* ZrTaNb (No. 107): AM05 formation energy 0.06 eV per atom